First-principles data

[CHGNet 0.3.0+D3(BJ) (machine-learned potential)] Rh2O3(II)-type In2O3, uniaxial [001] strain of -1.2%: strain energy Es = 0.766 meV atom⁻¹, axial stress under uniaxial loading (tensile positive) = -1.509 GPa
[GFN1-xTB (tight binding)] h-BN in P63/mmc, started as P63/mmc: energy relative to wurtzite = 92.27 meV atom⁻¹
[DFT-LDA] Sb2Te3 in R-3m, uniaxial [11-20] strain of +1.5%: strain energy Es = 1.199 meV atom⁻¹, axial stress under uniaxial loading (tensile positive) = 0.818 GPa
[MACE-MPA-0 (machine-learned potential)] Zn2SiO4 in I-42d, +3.6% uniaxial strain along [001], other dimensions held: strain energy Es = 7.983 meV atom⁻¹, axial stress under uniaxial loading (tensile positive) = 5.894 GPa
[DFT-LDA] 1T-NbTe2 in P-3m1: density of electronic states g(E) within roughly 0.2 eV on either side of the Fermi level = 0.627 states/eV per atom, mean carrier speed at the Fermi energy = 4.693 10⁵ m/s
[DFT (PBEsol)] ScAlO3 in R3c: hole eff. mass (directional harmonic avg.) = 1.062 m_0
[DFT (PBE)] tetragonal LaC2 in I4/mmm, at 8 GPa: cell parameter a = 3.833 Å, lattice parameter c = 6.467 Å, ρ = 5.695 g/cm³, mean nearest-neighbour (NN) spacing = 1.724 Å, minimum first-shell distance around C = 1.293 Å, maximum first-shell C–neighbour separation r_max = 1.293 Å [expt.: LaC2 (I4/mmm) at ambient pressure: a = 3.939, c = 6.579 Å; LaC2 (α, tetragonal, I4/mmm) at ambient pressure: density 5.35 g/cm³ (X-ray)]
[r2SCAN meta-GGA] Sb3GaP4 in Cm: computed band gap = 0.00 eV
[DFT (PBE)] TiSiTaC3 in C2221: density of electronic states g(E) within roughly 0.4 eV on either side of the Fermi level = 0.399 states/eV per atom, relative energy E_rel (reference: Imm2 ordering) = 18.92 meV atom⁻¹
[DFT (PBE)] Sc2InAl2N5 in R-3m: effective mass of electrons = 0.42 m_0
[MACE-MPA-0+D3(BJ) (machine-learned potential)] Zn3SO2 in Cmc21: atomic volume = 14.0 A^3/atom
[DFT (PBE)] Co2WMoO8 in P2, uniaxial [100] strain of -3.6%: maximum spin magnetic moment on a single atom = 2.539 Bohr magnetons, strain energy Es = 6.974 meV atom⁻¹, axial stress under uniaxial loading (tensile positive) = -5.364 GPa
[revPBE] PdRuSi in Amm2 (remark: doubtful: it includes the strain energy of another functional's geometry): formation energy per atom = -0.37 eV per atom
[PW91] Ba3SnO4, freestanding sheet, uniaxial Δa/a0 = -1%, with a the shortest lattice vector (remark: doubtful): electron affinity (EA) = 2.57 eV
[GFN1-xTB (tight binding)] Al6PAs5 in Pm, (001) in-plane biaxial strain of -4.5%, no out-of-plane cell relaxation: strain energy Es = 50.66 meV atom⁻¹, avg. in-plane stress (+ = tension) = -9.158 GPa
[PET-OMat-S (machine-learned potential)] Fe2Pt3Ni3 in P4mm, +2% isotropic strain within the (001) plane: strain energy Es = 7.047 meV atom⁻¹, avg. in-plane stress (+ = tension) = 4.018 GPa
[DFT (PBEsol)] Ruddlesden-Popper Ba2SnO4 in I4/mmm (remark: without LO-TO splitting): maximum zone-center phonon frequency (no LO-TO splitting) = 595 1/cm
[rev-vdW-DF2] Sn3GeO4 in Cm: formation energy per atom = -1.29 eV per atom
[DFT-LDA] Mg5ZnO6 in P-3m1: cell parameter a = 2.953 Å, lattice parameter c = 14.44 Å, ρ = 4.310 g/cm³, mean nearest-neighbour (NN) spacing = 2.082 Å
[DFT-LDA] TiTaCo6 in P4/mmm, uniaxial [100] strain of +2.4%: computed band gap = 0.00 eV
[DFT-LDA] Nb3N2 in R-3m: density of electronic states g(E) within roughly 0.2 eV on either side of the Fermi level = 0.448 states/eV per atom
[DFT (PBE)] CrCoNi2B4 in Pm, +1.5% isotropic strain within the (001) plane: maximum first-shell Cr–neighbour separation r_max = 2.215 Å, strain perpendicular to the (001) plane = -1.730 %
[SCAN] Ge4Si5C3 in P3m1 (remark: doubtful: it includes the strain energy of another functional's geometry): formation energy per atom = 0.78 eV per atom
[DFT (PBE)] HoSc2FeB4 in C2/m: formation energy per atom = -0.23 eV per atom